DFT results

PBE0-D3(BJ)//ωB97X-D3(BJ) predicts that the gas-phase dissociation ZrCp(NH2) → ZrCp + NH2 (remark: not checked against measurements; a ground state's spin is unsure) has a bond dissociation energy at 0 K of 4.22 eV. PBE0-D3(BJ)//ωB97X-D3(BJ) gives the gas-phase dissociation YCp2 → YCp + Cp (remark: not checked against measurements; a ground state's spin is unsure) a bond dissociation energy at 0 K of 4.28 eV. r2SCAN-D4//ωB97X-D3(BJ) gives O atom loss from gaseous Sn(O)H to form SnH (remark: not checked against measurements) a bond dissociation energy at 0 K of 3.84 eV. r2SCAN-D4//ωB97X-D3(BJ) predicts that the gas-phase dissociation Si(NMe2)(OMe)2 → Si(OMe)2 + NMe2 (remark: not checked against measurements) has a bond dissociation energy at 0 K of 2.00 eV. PBE0-D3(BJ)//ωB97X-D3(BJ) gives the gas-phase dissociation InMe(NH3) → InMe + NH3 (remark: not checked against measurements) a bond dissociation energy at 0 K of 0.34 eV. PBE0-D3(BJ)//ωB97X-D3(BJ) gives Cl atom loss from gaseous MoCl₄(OH) to form MoCl₃(OH) (remark: not checked against measurements) a bond dissociation energy at 0 K of 2.23 eV. r2SCAN-D4//ωB97X-D3(BJ) predicts that the gas-phase dissociation MgEtCl → MgEt + Cl (remark: not checked against measurements) has a bond dissociation energy at 0 K of 4.80 eV. PBE0-D3(BJ)//ωB97X-D3(BJ) predicts that O atom loss from gaseous VO(OH) to form V(OH) (remark: not checked against measurements) has a bond dissociation energy at 0 K of 6.14 eV. r2SCAN-D4//ωB97X-D3(BJ) predicts that the gas-phase dissociation SnH2(vinyl) → SnH(vinyl) + H (remark: not checked against measurements) has a bond dissociation energy at 0 K of 2.04 eV. ωB97M-V//ωB97X-D3(BJ) predicts that I atom loss from gaseous CHI to form CH (remark: not checked against measurements; a ground state's spin is unsure) has a bond dissociation energy at 0 K of 2.61 eV. r2SCAN-D4//ωB97X-D3(BJ) gives the gas-phase dissociation GeCl3(OiPr) → GeCl3 + OiPr (remark: not checked against measurements) a bond dissociation energy at 0 K of 3.45 eV. B2GP-PLYP-D3(BJ)//ωB97X-D3(BJ) predicts that the gas-phase dissociation Si(OH)(OMe)2 → Si(OMe)2 + OH (remark: not checked against measurements) has a bond dissociation energy at 0 K of 3.37 eV. ωB97M-V//ωB97X-D3(BJ) predicts that Cu–PF₃ bond cleavage in gas-phase Cu(PF₃) (remark: not checked against measurements) has a bond dissociation energy at 0 K of 0.25 eV. PBE0-D3(BJ)//ωB97X-D3(BJ) gives the gas-phase dissociation Sr(allyl)2 → Sr(allyl) + allyl (remark: not checked against measurements) a bond dissociation energy at 0 K of 2.31 eV. PBE0-D3(BJ)//ωB97X-D3(BJ) gives Br atom loss from gaseous TaBr₄ to form TaBr₃ (remark: not checked against measurements; a ground state's spin is unsure) a bond dissociation energy at 0 K of 3.84 eV. CCSD(T)//ωB97X-D3(BJ) predicts that W(CO)₂(PH₃) → W(CO)(PH₃) + CO (gas phase) (remark: not checked against measurements; some of this molecule's thresholds have a large triples correction) has a bond dissociation energy at 0 K of 2.73 eV. ωB97M-V//ωB97X-D3(BJ) gives the gas-phase dissociation SiF2(SH) → SiF2 + SH (remark: not checked against measurements) a bond dissociation energy at 0 K of 1.60 eV. ωB97M-V//ωB97X-D3(BJ) predicts that the gas-phase dissociation SiEt(OMe)3 → Si(OMe)3 + C2H5 (remark: not checked against measurements) has a bond dissociation energy at 0 K of 4.04 eV. r2SCAN-D4//ωB97X-D3(BJ) predicts that the gas-phase dissociation MoOCl3 → MoCl3 + O (remark: not checked against measurements) has a bond dissociation energy at 0 K of 6.30 eV. ωB97M-V//ωB97X-D3(BJ) gives the gas-phase dissociation InMe2(NHMe) → InMe(NHMe) + CH3 (remark: not checked against measurements) a bond dissociation energy at 0 K of 2.76 eV. ωB97M-V//ωB97X-D3(BJ) predicts that the gas-phase dissociation Mo(C4H6)(CO)3 → Mo(CO)3 + 1,3-C4H6 (ligand: butadiene) (remark: not checked against measurements) has a bond dissociation energy at 0 K of 2.33 eV. PBE0-D3(BJ)//ωB97X-D3(BJ) gives the gas-phase dissociation Ru(CO)4(NMe3) → Ru(CO)3(NMe3) + CO (remark: not checked against measurements) a bond dissociation energy at 0 K of 1.27 eV. B2GP-PLYP-D3(BJ)//ωB97X-D3(BJ) gives the gas-phase dissociation GaMe2(dmp) → GaMe(dmp) + CH3 (dmp: 3-dimethylaminopropyl) (remark: not checked against measurements) a bond dissociation energy at 0 K of 3.29 eV. ωB97M-V//ωB97X-D3(BJ) predicts that I atom loss from gaseous CClI₃ to form CClI₂ (remark: not checked against measurements) has a bond dissociation energy at 0 K of 1.54 eV. B2GP-PLYP-D3(BJ)//ωB97X-D3(BJ) gives Cl atom loss from gaseous NbOCl₃ to form NbOCl₂ (remark: not checked against measurements) a bond dissociation energy at 0 K of 4.55 eV. CCSD(T)//ωB97X-D3(BJ) predicts that the gas-phase dissociation Hdmae → CH2NMe2 + CH2OH (parent molecule: 2-dimethylaminoethanol) (remark: not checked against measurements) has a bond dissociation energy at 0 K of 3.41 eV. B2GP-PLYP-D3(BJ)//ωB97X-D3(BJ) gives the gas-phase dissociation ZrCl4(NHMe2) → ZrCl3(NHMe2) + Cl (remark: not checked against measurements) a bond dissociation energy at 0 K of 4.79 eV. ωB97M-V//ωB97X-D3(BJ) predicts that the gas-phase dissociation SiMe(NH2)2 → SiMe(NH2) + NH2 (remark: not checked against measurements) has a bond dissociation energy at 0 K of 2.68 eV. r2SCAN-D4//ωB97X-D3(BJ) predicts that the gas-phase dissociation Rh(MeCp)(C4H6) → Rh(MeCp) + 1,3-C4H6 (ligand: butadiene) (remark: not checked against measurements) has a bond dissociation energy at 0 K of 3.58 eV. PBE0-D3(BJ)//ωB97X-D3(BJ) gives Br atom loss from gaseous FeBr₂ to form FeBr (remark: not checked against measurements; a ground state's spin is unsure) a bond dissociation energy at 0 K of 4.05 eV. r2SCAN-D4//ωB97X-D3(BJ) gives S atom loss from gaseous MoSCl₂ to form MoCl₂ (remark: not checked against measurements) a bond dissociation energy at 0 K of 4.78 eV. ωB97M-V//ωB97X-D3(BJ) predicts that O atom loss from gaseous SOCl to form SCl (remark: not checked against measurements) has a bond dissociation energy at 0 K of 4.77 eV.